| Formula | Space group | System | Theory | Result |
|---|---|---|---|---|
| tetragonal Na2NiCoAs2 | P-4m2 | - | WC | density of states within about 0.2 eV of the Fermi energy 0.653 states/eV per atom; spin polarisation in the vicinity of the Fermi level -0.91 %; maximum spin magnetic moment on a single atom 1.179 Bohr magnetons |
| Ti2CrN3 | P-3m1 | - | DFT-LDA | density of states within about 0.2 eV of the Fermi energy 0.524 states/eV per atom; spin polarisation in the vicinity of the Fermi level 19.60 %; maximum spin magnetic moment on a single atom 1.790 Bohr magnetons |
| tetragonal HfMoN2 | P4/mmm | constrained to the HfZrN2 lattice | MS2 | density of states within about 0.2 eV of the Fermi energy 0.721 states/eV per atom; average v_F 4.267 10⁵ m/s |
| orthorhombic VWN2 | Pmm2 | ε_biax = +2.4% in the (001) plane | WC | density of states within about 0.2 eV of the Fermi energy 0.491 states/eV per atom |